Calculations on intact adsorbed SiBr4 on amorphous HfO2 with 6.7 OH groups/nm² (areal coverage of 0.84 per square nanometer) with r²SCAN on r²SCAN+rVV10 geometries (remark: one small patch, and a learned potential made the glass; at best metastable, as a reacted form is lower) yield an adsorbate-induced vacuum level shift relative to the adsorbate-free surface of 1.49 eV.